First-principles data

1. Sr2TaNbF14 [Pm], +0.75% biaxial strain in the (001) plane: GGA-PBEsol calculated band gap 4.91 eV
2. AuInS2 [R-3m], +1% uniaxial strain along [0001]: GGA-PBEsol calculated band gap 0.70 eV
3. In4GaAsSb4 [Imm2], -2.4% biaxial strain in the (001) plane: r²SCAN calculated band gap 0.00 eV
4. ZrCo2Al [I4/mmm]: GGA-PBEsol calculated band gap 0.00 eV